DFT results

| Formula | Theory | E − E$_{start}$ [eV] |
|---|---|---|
| Si: silicon with 1 Au, 2 C and 2 H added, and 2 Si removed, structure 3dc348 | DFT (r2SCAN) | -4.21 |